Computed values

Gd5Y3O12 (space group I212121), (101) surface, ending in GdO3 over 2 Gd, from the bulk band edges by HSE06 -> electron affinity (EA) 0.23 eV
YSbF8 (space group P21/m), (100) surface, ending in F over half a plane of F and Sb, from the bulk band edges by HSE06 -> electron affinity (EA) 5.06 eV
AlSiCN(11-20) slab (space group #156), terminated by AlSiCN over AlSiCN, from the bulk band edges by HSE06 -> electron affinity (EA) 1.76 eV
low-temperature clinopyroxene LiCrSi2O6(110) slab, terminated by 2 O over 2 Cr, from the bulk band edges by HSE06 -> electron affinity (EA) 2.75 eV
Mg3CdTe4(100) slab (space group #215), terminated by Cd (out of MgCd) over 2 Te, from the bulk band edges by HSE06 -> electron affinity (EA) 3.29 eV
SrMnO3 (space group Pm-3m), (110) surface, ending in half a plane of O over SrMnO, from the bulk band edges by r2SCAN+U -> electron affinity (EA) 5.69 eV
C28H22CuN8O6 (space group P-1), (010) surface, ending in half a plane of H over H, from the bulk band edges by r2SCAN+rVV10 -> electron affinity (EA) 3.49 eV
Y2Ti2O7(010) slab (space group #12), terminated by Y over 2 O, from the bulk band edges by HSE06 -> electron affinity (EA) 0.96 eV
SiS2(100) slab (space group #14), terminated by S over S and Si, from the bulk band edges by r2SCAN+rVV10 -> electron affinity (EA) 3.39 eV
Nd2NCl3(110) slab (space group #60), terminated by a half layer of Cl over Cl, from the bulk band edges by r²SCAN (remark: 4f levels left out) -> electron affinity (EA) 2.63 eV
LuV2O6 (space group P-1), (001) surface, ending in O over O and V, from the bulk band edges by HSE06 -> electron affinity (EA) 4.67 eV
SnSe5(100) slab (space group #12), terminated by 2 Se over SnSe, from the bulk band edges by r2SCAN+rVV10 -> electron affinity (EA) 5.41 eV